| crystal | space group | system | method | remark | ¹³⁹La Fermi contact hyperfine coupling [MHz] | axial component T of the ¹³⁹La A-tensor (A∥ = a_iso + 2T) [MHz] |
|---|---|---|---|---|---|---|
| hexagonal La2O3 | #164 | Al-Sr pair (Al_{La}–Sr_{La}), charge 0, spin 1/2, about C1 symmetry, nucleus: La with 7 O at 2.35 to 2.76 Å, 2.75 Å from the atom with the most spin | PBEsol on HSE06 geometries | a lower, rearranged state exists; the isotropic part lacks core polarization | -17.4 | 0.43 |
| ZrSiO4 | #141 | La-Y pair (La_{Zr}–Y_{Zr}), charge 0, spin 1, about C1 symmetry, nucleus: La with 8 O at 2.30 to 2.48 Å, part of the defect, 4.85 Å from the atom with the most spin | DD-PBE0 on HSE06 geometries | the defect's images may have set the spin's place; the isotropic part lacks core polarization | 24.1 | 13.7 |
| ZrHfO4 | #7 | La-vacancy pair (La_{Hf}–V_{O}), polar orthorhombic phase, Hf and Zr in alternate (001) planes, charge 0, spin 1/2, on the O site with 2 Hf and 1 Zr at a mean 2.11 Å, about C1 symmetry, nucleus: La with 7 O at 2.30 to 2.82 Å, part of the defect, 3.7 Å from the atom with the most spin | DD-PBE0 on HSE06 geometries | the isotropic part lacks core polarization | 364 | 42.4 |
| monoclinic ZrO2 | - | F-La pair (F_{O}–La_{Zr}), charge +1, spin 1/2, on the O site with 3 Zr at a mean 2.09 Å, about C1 symmetry, nucleus: La with 6 O at 2.29 to 2.44 Å and 1 F at 2.32 Å, part of the defect, 2.36 Å from the atom with the most spin | r2SCAN on HSE06 geometries | a lower, rearranged state exists; the isotropic part lacks core polarization | 128 | 42.5 |
| ferroelectric orthorhombic HfO2 | - | La-La pair (La_{Hf}–La_{Hf}), charge -1, spin 1/2, about C1 symmetry, nucleus: La with 8 O at 2.22 to 3.01 Å, part of the defect, 6.37 Å from the atom with the most spin | DD-PBE0 on HSE06 geometries | this charge is never the stable one; the defect's images may have set the spin's place; the electron may be partly the host's own; the isotropic part lacks core polarization | -0.68 | 0.17 |
| α-Al2O3 | - | La-La pair (La_{Al}–La_{Al}), charge -1, spin 1/2, about C1 symmetry, nucleus: La with 10 O at 2.18 to 3.04 Å, part of the defect and with the most spin | HSE06 | hardly checked against measurements for such a metal; the orbital term is left out, and may be large; the isotropic part lacks core polarization | 141 | 8.13 |